Compound & System & Functional & Remark & Transition-state energy (relative to the separated reactants) [eV] & Reaction energy (from the separated reactants to the adsorbed products) [eV] & Reaction energy (from the separated reactants to the separated products) [eV] \\
\hline
amorphous HfO2 with 6.7 OH/nm² & reaction O-[C4H12NSi]* + Hf(OiPr)4 → O-Hf(OiPr)3* + [C4H12NSi]OiPr (Hf(OiPr)4 = tetraisopropoxohafnium) at a full inhibitor layer of bis(dimethylamino)dimethylsilane (bound by SiMe2(NMe2)2 + H* → SiC4H12N* + C2H7N; 1.7 per nm²), 1.19 nm² periodic slab model & HSE06-D3(BJ)//r2SCAN+rVV10 & not checked against measurements; one patch of a glass that a learned potential made & 1.06 & -0.91 & -0.32 \\